Simulation summary

formula	space group	case	theory	remark	result
coincidence interface of Ru(0001) with Al-terminated α-Al2O3(0001)	-	matched at 3:1 surface cells, rotated by 30°, Al2O3 strained by -1.6% and -1.6%	r2SCAN+rVV10	not checked against measurements; an idealized interface; its electronic or magnetic state is unsure	work of cleaving inside the Ru, leaving its interfacial layer attached 6.69 J/m2
gaseous RuH(CO)2	-	name: dicarbonylhydridoruthenium	ωB97M-V//ωB97X-D3(BJ)	-	energy of the optimised cation relative to the vertically ionised molecule -0.87 eV; anion energy change on optimisation from the neutral molecule's geometry -0.52 eV
polar orthorhombic HfO2 whose cation sites are 6.25% La and 3.12% Ce, with 1.56% of the O sites vacant to compensate	-	stress-free, one quasi-random Hf29La2CeO63 cell	r2SCAN+rVV10	-	Born effective charge Z* of La (average) 4.29 e; Born effective charge Z* of Hf (average) 5.20 e; Born effective charge Z* of Ce (average) 5.40 e; Born effective charge Z* of O (average) -2.62 e
gaseous LaCp2⁺	-	singlet, cation of: bis(cyclopentadienyl)lanthanum	ωB97X-D3(BJ)	-	zero point energy (ZPE) 4.602 eV
the gas-phase addition MoO2Br2 + H2 → MoH(O)(OH)Br2	-	-	ωB97M-V//ωB97X-D3(BJ)	-	Eckart tunnelling factor κ at 100 °C for the highest TS 22; Eckart tunnelling factor κ at 200 °C for the highest TS 4.6; Eckart tunnelling factor κ at 300 °C for the highest TS 2.6; Eckart tunnelling factor κ at 400 °C for the highest TS 1.9
boron replacing one tantalum atom 3.3 Å below the nitrogen-terminated (10-11) face of ε-phase TaN	-	B relaxes off the site	rev-vdW-DF2	-	B height above the topmost atoms of the clean surface -3.10 Å; off-site displacement of B 0.88 Å; B–N nearest-neighbour distance 1.56 Å; AIM atomic charge q_B 0.99 e; maximum atomic displacement d_max in the host 0.41 Å
Co(CH2CHCH2)(CO)2(a) → Co(CO)2(a) + CH2CHCH2(a), CoSi(100), Co/Si termination	-	-	RPBE//rev-vdW-DF2	-	activation energy from the adsorbed reactant 0.54 eV
Mn-doped m-ZrO2 (P21/c), 3.12 cat% Mn, with 1.56% compensating O vacancies	-	stress-free, one quasi-random Zr31MnO63 cell	r2SCAN+rVV10	-	calculated density 5.754 g/cm3; effective polar phonon frequency 348 1/cm
[Co(NH3)(OH)(H2O)4]+ in aqueous media	-	octahedral, quartet	ωB97M-V/SMD//B3LYP-D4 with no outer waters	a structure keeps a stray imaginary mode	WBI(Co–NH3) 0.21; WBO(Co–OH) 0.34; WBI_min(Co–OH2) 0.12; greatest Co–O_w Wiberg index among the water ligands 0.13
non-crystalline InGaZnO4	-	Ga atom (bonded to 4 O; 3.25 Å from the defect) at interstitial H (charge +1; as a hydroxyl; nearest metals Zn at 2.4 Å, Zn at 2.5 Å, Zn at 2.6 Å, In at 2.7 Å and Zn at 2.9 Å)	LAK on r2SCAN geometries	such values missed their lab check; a learned potential made the glass; includes a lasting rearrangement of the glass	⁷¹Ga QCC (C_Q) 16.3 MHz
the gas-phase reaction Si(OEt)4 + HF → SiF(OEt)3 + EtOH	-	-	PBE0-D3(BJ)	-	imaginary frequency of the transition state (absolute value) 465 1/cm; F···H separation in the TS structure for the bond undergoing scission 1.273 Å; Si···O separation in the TS structure for the bond undergoing scission 1.766 Å; forming O-H bond length in the transition state 1.087 Å; forming Si-F bond length in the transition state 2.081 Å
polar o-phase (Pca21) Hf0.5Zr0.5O2 (011) film with 8 layers of metal ions and vacuum on both sides	-	polar axis c, Hf and Zr in alternate planes, at +3% biaxial strain, with 1 × (OH⁻ added on the positive face and H⁺ added on the negative face) per 40 Å² cell	r2SCAN+rVV10	not checked against measurements; sensitive to the arrangement of H; the k-mesh can miss a band edge	electron affinity from the bulk CBM at the positive polar surface 2.99 eV; electron affinity E_vac − E_C (bulk E_C, surface with negative bound polarization charge) 1.22 eV
gaseous Al(SiMe3)Cl2	-	name: dichloro(trimethylsilyl)aluminium	binary-encounter-Bethe (BEB) theory on Hartree-Fock orbitals with an ωB97M-V threshold	not checked against measurements	Maxwellian electron-impact ionization rate coefficient at T_e = 2 eV 4.3e-16 m³/s; Maxwellian electron-impact ionization rate coefficient at T_e = 3 eV 3.8e-15 m³/s; Maxwellian electron-impact ionization rate coefficient at T_e = 5 eV 2.6e-14 m³/s; Maxwellian electron-impact ionization rate coefficient at T_e = 10 eV 1.4e-13 m³/s
4H-SiC	P63mc	interstitial nitrogen paired with interstitial nitrogen, 4H polytype, charge -1, spin 1/2, about C1 symmetry, nucleus: Si with 4 C at 1.85 to 1.90 Å, 2.52 Å from the atom with the most spin	DFT-HSE06	this charge is never the stable one; the isotropic part lacks core polarization	²⁹Si isotropic hf coupling (A_xx + A_yy + A_zz)/3 -127 MHz; A_dip(²⁹Si) (A∥ = A_iso + 2A_dip) -11.8 MHz
amorphous Si3N4 with 4.3 NH2 and 4.3 NH per nm²	-	reaction N-H* + TiI4 → N-TiI3* + HI, 1.16 nm² cell, gas at 10 Pa	transition-state theory on HSE06-D3(BJ)//r2SCAN+rVV10	r2SCAN+rVV10 missed its lab check on sticking probabilities; its edge-sharing tetrahedra may be unusually reactive; one patch of a glass that a learned potential made; other bonds change too; the adsorbed by-product has given its proton to another atom; the slab has a lower form	log10 of the site-normalised net rate (s⁻¹) at 150 °C, parallel reactions not considered 4.0; log10 of the site-normalised net rate (s⁻¹) at 250 °C, parallel reactions not considered 4.0; log10 of the site-normalised net rate (s⁻¹) at 350 °C, parallel reactions not considered 4.0; log10 of the site-normalised net rate (s⁻¹) at 450 °C, parallel reactions not considered 3.9
monoclinic HfO2	P21/c	interstitial boron, net spin 1 μB at charge +2 and 0 μB at charge +1, in a metastable form at charge +1	HISS	one charge is never the lowest (negative U); the host also self-traps holes; such values missed their lab check	emission FWHM at 0 K for hole capture in charge state +1 0.63 eV